Calculated properties

## LaNiRuGe₂ (space group #119)
DFT-r2SCAN results
compression modulus: 118 GPa

## LaCeH2Se2 (space group P-6m2)
DFT-r2SCAN results
me* (∥ ab): 1.6 mₑ
electron mass parallel to the c-axis: 1.1 mₑ

## V₄AuC₂As (space group #187)
DFT-r2SCAN results
compression modulus: 206 GPa

## Ti₂TaAlC₂ (space group #194)
DFT-r2SCAN results
ε2^inter(3 eV): 15
ε2^inter(5 eV): 12